[PBEsol on HSE06 geometries] MgO (Fm-3m), Na on Mg's site, charge 0, spin 1/2, about Cs symmetry, nucleus: Na with 6 O at 2.17 to 2.23 Å, part of the defect, 2.23 Å from the atom with the most spin (remark: HSE06, which gave the structure, may spread the hole too far; its structure isn't quite that of the measured centre): ²³Na nuclear quadrupole coupling constant = 0.54 MHz, spin density integrated over the atom's Voronoi cell = 0.002 electrons
[HSE06] wurtzite AlN, Na_Al center, charge 0, spin 1, about Cs symmetry, nucleus: Na with 4 N at 2.15 to 2.21 Å, part of the defect, 2.21 Å from the atom with the most spin: ²³Na nuclear quadrupole coupling constant = -5.68 MHz, EFG asymmetry parameter η = 0.61, spin density integrated over the atom's Voronoi cell = 0.058 electrons, s-orbital spin population in the atom's PAW sphere = -0.002 electrons, l = 1 component of the spin population in the atom's PAW sphere = 0.022 electrons
[r²SCAN on HSE06 geometries] tetragonal TiSrO3, Na_Sr–Sc_Ti center, charge -1, spin 1/2, about C1 symmetry, nucleus: Na with 9 O at 2.52 to 2.89 Å, part of the defect, 2.74 Å from the atom with the most spin (remark: this charge is never the stable one; some of the distortion may be the host's own): ²³Na nuclear quadrupole coupling constant = 0.71 MHz, spin density integrated over the atom's Voronoi cell = -0.002 electrons